With PBEsol, we obtain for Pb substituting for Cu at the Σ9 (221)[1-10] symmetric tilt grain boundary in fcc Cu (one Pb atom per 0.39 nm² of boundary, pulled along its normal at 0 K with the lateral lattice held, 80-site bicrystal 5.1 Å across at its narrowest with boundaries 12 Å apart) (remark: not checked against measurements; the boundary with Pb gave way in part first, so it may depend much on the loading steps) a change in the ideal tensile strength from the clean boundary's of -11.0 %.